DFT results

formula; symmetry; system; functional; result
Co₂PtNi intermetallic; #139; -; hybrid DFT (HSE06); volume per atom 12.9 A^3/atom
MnAgZnIn intermetallic; #99; uniaxial strain ε = -2.25% along [110]; PBEsol+DMFT; "maximum long-time d-shell magnetic moment in the paramagnetic phase 3.288 Bohr magnetons; maximum equal-time d-shell moment 3.464 Bohr magnetons"